Relaxed structures from a DFT study of V on Nb's site at the 1/2⟨111⟩ edge dislocation in Nb (Im-3m)

They can include metastable forms and reference structures, such as a clean host or a free molecule. Learned potentials proposed many of the starting structures, and made any amorphous part.

The defect in the perfect supercell (Nb215V), relaxed in PBEsol with the first 40 atoms held:
216
Lattice="22.6749 0 0 11.3375 20.8283 4.0084 0 0 8.0168" pbc="T T T"
Nb 14.172 0 0
Nb 15.117 0 2.672
Nb 15.117 9.257 2.672
Nb 9.448 13.886 2.672
Nb 12.282 13.886 2.672
Nb 15.117 13.886 2.672
Nb 17.951 13.886 2.672
Nb 14.172 2.314 4.008
Nb 14.172 6.943 4.008
Nb 14.172 11.571 4.008
Nb 22.675 16.2 4.008
Nb 25.509 16.2 4.008
Nb 28.344 16.2 4.008
Nb 13.227 0 5.345
Nb 13.227 9.257 5.345
Nb 10.393 13.886 5.345
Nb 13.227 13.886 5.345
Nb 16.061 13.886 5.345
Nb 18.896 13.886 5.345
Nb 24.565 18.514 5.345
Nb 27.399 18.514 5.345
Nb 12.282 11.571 6.681
Nb 15.117 11.571 6.681
Nb 20.785 16.2 6.681
Nb 23.62 16.2 6.681
Nb 26.454 16.2 6.681
Nb 29.288 16.2 6.681
Nb 14.172 9.257 8.017
Nb 11.338 13.886 8.017
Nb 14.172 13.886 8.017
Nb 17.006 13.886 8.017
Nb 25.509 18.514 8.017
Nb 13.227 11.571 9.353
Nb 16.061 11.571 9.353
Nb 21.73 16.2 9.353
Nb 24.565 16.2 9.353
Nb 27.399 16.2 9.353
Nb 30.233 16.2 9.353
Nb 23.62 18.514 10.689
Nb 26.454 18.514 10.689
Nb 8.498 0.006 0.001
Nb 11.335 0.002 0.001
Nb 4.705 2.338 1.333
Nb 7.546 2.323 1.341
Nb 10.389 2.317 1.34
Nb 13.226 2.315 1.337
Nb 16.064 2.314 1.334
Nb 18.901 2.317 1.33
Nb 21.739 2.321 1.327
Nb 1.904 2.353 1.314
Nb 4.705 6.92 1.333
Nb 7.546 6.935 1.341
Nb 10.389 6.941 1.34
Nb 13.226 6.943 1.337
Nb 3.761 4.629 2.647
Nb 23.639 4.629 2.648
Nb 0.95 0.01 2.671
Nb 3.777 0.013 2.669
Nb 6.608 0.007 2.672
Nb 9.443 0.004 2.673
Nb 12.28 0.001 2.673
Nb 17.956 0.002 2.671
Nb 20.792 0.004 2.671
Nb 6.603 4.63 2.683
Nb 9.443 4.629 2.679
Nb 12.281 4.629 2.675
Nb 15.118 4.628 2.671
Nb 17.956 4.628 2.666
Nb 20.799 4.629 2.658
Nb 23.624 9.247 2.672
Nb 26.45 9.245 2.67
Nb 6.607 9.251 2.672
Nb 9.443 9.254 2.674
Nb 12.28 9.256 2.673
Nb 17.955 9.255 2.671
Nb 20.792 9.253 2.671
Nb 20.786 13.885 2.673
Nb 23.62 13.883 2.674
Nb 26.453 13.883 2.672
Nb 2.835 2.324 4.008
Nb 5.655 2.326 4.016
Nb 8.495 2.319 4.014
Nb 11.335 2.316 4.012
Nb 17.01 2.316 4.005
Nb 19.851 2.318 4.003
Nb 22.69 2.325 4.001
Nb 5.655 6.933 4.016
Nb 8.494 6.939 4.015
Nb 11.335 6.942 4.011
Nb 17.01 6.942 4.005
Nb 19.85 6.939 4.003
Nb 22.689 6.933 4.001
Nb 25.509 6.934 4.009
Nb 8.501 11.569 4.008
Nb 11.336 11.57 4.009
Nb 17.008 11.57 4.008
Nb 19.843 11.569 4.009
Nb 22.677 11.567 4.011
Nb 25.509 11.567 4.009
Nb 28.341 11.567 4.006
Nb 11.338 16.202 4.01
Nb 14.172 16.203 4.008
Nb 17.006 16.203 4.007
Nb 19.84 16.201 4.008
Nb 31.179 16.201 4.009
Nb 1.895 0.013 5.347
Nb 4.721 0.011 5.345
Nb 7.553 0.005 5.346
Nb 10.389 0.003 5.346
Nb 16.064 0.001 5.344
Nb 18.901 0.004 5.343
Nb 21.738 0.006 5.345
Nb 13.226 4.629 5.345
Nb 16.064 4.629 5.341
Nb 18.901 4.628 5.338
Nb 21.742 4.629 5.335
Nb 24.568 9.244 5.348
Nb 27.395 9.248 5.345
Nb 7.552 9.253 5.346
Nb 10.388 9.255 5.346
Nb 16.064 9.256 5.344
Nb 18.901 9.253 5.343
Nb 21.736 9.251 5.345
Nb 7.558 13.885 5.344
Nb 21.731 13.883 5.346
Nb 24.565 13.883 5.345
Nb 27.398 13.883 5.344
Nb 10.395 18.518 5.347
Nb 13.228 18.52 5.346
Nb 16.06 18.522 5.342
Nb 18.893 18.519 5.343
Nb 21.727 18.517 5.345
Nb 30.235 18.516 5.345
Nb 4.705 4.629 5.369
Nb 7.545 4.629 5.36
Nb 10.389 4.629 5.35
Nb 24.583 4.628 5.37
Nb 6.605 2.321 6.689
Nb 9.444 2.318 6.686
Nb 12.281 2.315 6.683
Nb 15.118 2.314 6.679
Nb 17.955 2.316 6.676
Nb 20.799 2.323 6.676
Nb 23.639 2.338 6.684
Nb 3.765 2.354 6.702
Nb 3.766 6.904 6.703
Nb 6.605 6.937 6.69
Nb 9.444 6.94 6.687
Nb 12.281 6.943 6.683
Nb 15.118 6.942 6.679
Nb 17.956 6.94 6.677
Nb 20.798 6.935 6.677
Nb 23.639 6.919 6.685
Nb 6.611 11.567 6.678
Nb 9.446 11.57 6.68
Nb 17.954 11.569 6.681
Nb 20.788 11.567 6.682
Nb 23.622 11.564 6.683
Nb 26.454 11.566 6.679
Nb 9.449 16.201 6.682
Nb 12.283 16.203 6.682
Nb 15.117 16.203 6.68
Nb 17.95 16.203 6.679
Nb 0.009 0.013 8.017
Nb 2.835 0.012 8.016
Nb 5.661 0.014 8.016
Nb 17.009 0.002 8.015
Nb 19.847 0.006 8.015
V 2.834 4.628 8.017
Nb 5.625 4.628 8.027
Nb 8.495 4.629 8.025
Nb 11.336 4.629 8.02
Nb 14.172 4.628 8.017
Nb 17.009 4.628 8.013
Nb 19.85 4.628 8.008
Nb 22.72 4.63 8.007
Nb 5.661 9.245 8.017
Nb 22.683 9.244 8.018
Nb 25.509 9.245 8.018
Nb 8.497 9.252 8.019
Nb 11.335 9.255 8.018
Nb 17.009 9.255 8.016
Nb 19.846 9.252 8.015
Nb 8.502 13.884 8.016
Nb 19.841 13.884 8.017
Nb 22.675 13.883 8.018
Nb 25.509 13.883 8.017
Nb 28.343 13.883 8.015
Nb 11.341 18.519 8.019
Nb 14.173 18.52 8.016
Nb 17.005 18.519 8.015
Nb 19.838 18.517 8.016
Nb 22.673 18.515 8.017
Nb 28.345 18.515 8.017
Nb 31.181 18.517 8.018
Nb 18.9 6.94 9.347
Nb 21.739 6.937 9.344
Nb 24.578 6.903 9.332
Nb 16.064 6.943 9.351
Nb 7.556 11.567 9.351
Nb 10.39 11.569 9.353
Nb 18.898 11.57 9.353
Nb 21.733 11.567 9.355
Nb 24.564 11.565 9.355
Nb 27.397 11.564 9.352
Nb 10.394 16.203 9.354
Nb 13.228 16.203 9.354
Nb 16.061 16.203 9.352
Nb 18.895 16.201 9.353
Nb 29.288 13.883 10.688
Nb 12.285 18.521 10.69
Nb 15.118 18.521 10.687
Nb 17.949 18.519 10.687
Nb 20.783 18.516 10.689
Nb 29.291 18.517 10.689
Nb 32.126 18.518 10.691
